Computed values

Calculations on orthorhombic Hf<sub>5</sub>ZrN<sub>4</sub> in Pmmm with r2SCAN meta-GGA yield a bulk modulus B<sub>0</sub> of 210 GPa.
With r2SCAN meta-GGA, we obtain for cubic CeGd<sub>3</sub>O<sub>6</sub> in Ia-3 a bulk modulus B<sub>0</sub> of 137 GPa.
With r2SCAN meta-GGA, we obtain for triclinic Li<sub>2</sub>MgGa<sub>4</sub>Te<sub>8</sub> in P1 a bulk modulus B<sub>0</sub> of 29 GPa.
Calculations on Sr16AuTi6TaO32 in P4/mmm with r2SCAN meta-GGA yield a bulk modulus B<sub>0</sub> of 135 GPa.
Calculations on orthorhombic AgAl<sub>3</sub>AsPS<sub>2</sub> in Pmc2<sub>1</sub> with r2SCAN meta-GGA yield a bulk modulus B<sub>0</sub> of 74 GPa.
Calculations on triclinic Ba<sub>4</sub>Ni<sub>3</sub>Cr(P<sub>2</sub>O<sub>7</sub>)<sub>4</sub> in P1 with r²SCAN+U yield a bulk modulus B<sub>0</sub> of 55 GPa.
With r2SCAN meta-GGA, we obtain for tetragonal Sc<sub>2</sub>Co<sub>2</sub>Sn in P4/mbm a bulk modulus B<sub>0</sub> of 97 GPa.
Calculations on Pt2Sc2O7 in Fd-3m with r2SCAN meta-GGA yield a bulk modulus B<sub>0</sub> of 226 GPa.
With r2SCAN meta-GGA, we obtain for rock-salt GaN in Fm-3m a bulk modulus B<sub>0</sub> of 244 GPa. When it is measured, the bulk modulus is 208 GPa (NaCl type, bulk material, high-pressure phase, high-pressure X-ray diffraction).
With r2SCAN meta-GGA, we obtain for Yb2Pa2O7 in Fd-3m a bulk modulus B<sub>0</sub> of 115 GPa.
Calculations on cubic Ni<sub>3</sub>Ga<sub>3</sub>Al in Ia-3d with r2SCAN meta-GGA yield a bulk modulus B<sub>0</sub> of 156 GPa.
With r2SCAN meta-GGA, we obtain for orthorhombic Ti<sub>3</sub>MoSiB<sub>7</sub> in Cmcm a bulk modulus B<sub>0</sub> of 263 GPa.
Calculations on monoclinic CsC<sub>9</sub> in C2/m with r2SCAN meta-GGA yield a bulk modulus B<sub>0</sub> of 101 GPa.
Calculations on LiMoO3 in P-1 with r²SCAN+rVV10 yield a bulk modulus B<sub>0</sub> of 98 GPa.
Calculations on tetragonal UCo<sub>2</sub>Ge<sub>2</sub> in I4/mmm with r2SCAN meta-GGA yield a bulk modulus B<sub>0</sub> of 134 GPa.
With r2SCAN meta-GGA, we obtain for orthorhombic Ca<sub>6</sub>AlSi<sub>2</sub> in Pnma a bulk modulus B<sub>0</sub> of 34 GPa.
With r²SCAN+rVV10, we obtain for orthorhombic Ba<sub>2</sub>In<sub>5</sub>As<sub>5</sub> in Pnma a bulk modulus B<sub>0</sub> of 47 GPa.
Calculations on tetragonal LiInHfS<sub>4</sub> in P4<sub>1</sub>22 with r²SCAN+rVV10 yield a bulk modulus B<sub>0</sub> of 60 GPa.
Calculations on AgAlSiTe4 in I-4 with r²SCAN+rVV10 yield a bulk modulus B<sub>0</sub> of 35 GPa.
With GGA-PBEsol, we obtain for hexagonal ZnS in P6<sub>4</sub>22 a bulk modulus B<sub>0</sub> of 88 GPa. As measured, ZnS (phase not stated) has a bulk modulus of 76.3 GPa.
Calculations on rock-salt BaO with r²SCAN+rVV10 yield a bulk modulus B<sub>0</sub> of 79 GPa. When it is measured, the bulk modulus is 68.5 GPa.
With r2SCAN meta-GGA, we obtain for Ni2RhAu2Zn3Ga in I4mm a bulk modulus B<sub>0</sub> of 165 GPa.
Calculations on tetragonal Y<sub>4</sub>MgSi<sub>3</sub> in I4/mcm with r2SCAN meta-GGA yield a bulk modulus B<sub>0</sub> of 76 GPa.
Calculations on inverse spinel NiAl<sub>2</sub>O<sub>4</sub> in P4<sub>1</sub>22 with r²SCAN+U yield a bulk modulus B<sub>0</sub> of 228 GPa.